Simulation summary

Calculations on LaBiTc2O10 (P1) with DFT-r2SCAN yield an energy of formation of -1.89 eV per atom.
With G0W0@r²SCAN (with r²SCAN's spin-orbit coupling added), we obtain for Sr4Sb2Se (Pbam) a theoretical least direct gap by G0W0 with spin-orbit coupling of 1.24 eV and a theoretical excess of the least direct gap over the band gap by G0W0 with spin-orbit coupling of 0.00 eV.
Calculations on Cs4Hg3Zn3Ge2Se12 (C2) with DFT-r2SCAN yield a bulk modulus of 26 GPa.
With DFT-r2SCAN, we obtain for YIn6HfO12 (R-3) a density of 7.00 g/cm³, an energy above competing phases of 129 meV/atom, a cohesive energy of 5.19 eV/atom and a states at Fermi level of 0.07 per eV per atom.
Calculations on SrIrO3 (Cmcm) with DFT-r2SCAN yield an energy of formation of -1.85 eV per atom.
Calculations on lithium vanadium disulfide (LiVS2) (P63mc) with r²SCAN+rVV10 yield a density of 3.25 g/cm³, an energy above competing phases of 9 meV/atom and a cohesive energy of 4.55 eV/atom.
With DFT-HSE06, we obtain for Zn2Pt2SnO8 (Pnnm) a theoretical least direct gap of 3.55 eV.
Calculations on Sc4Ru2ZnAl (P4/mmm) with Meep, on r²SCAN yield a wire-grid extinction ratio at 365 nm of 37.7 dB and a wire-grid transmittance at 365 nm of 64 %.